Computed values

Compound, Symmetry, System, Method, Remark, Surface energy γ [J m-2]
Nb3Se4, P63/m, "(0001) surface, 5.1 Å film", vdW-DF-C09, doubtful: it includes the strain energy of another functional's geometry, 1.23
(100) orthorhombic PtSnO₄ surface, Cmmm, 9.8 Å thick film, HSE06, doubtful: it includes the strain energy of another functional's geometry, 1.87
(010) orthorhombic Al₅CuRh₆ surface, Cmmm, 12.6 Å thick film, PET-MAD-S 1.6 (machine-learned potential), -, 2.31
Ru2Co, P-6m2, "(11-20) surface, 7.9 Å film", PBEsol, -, 3.45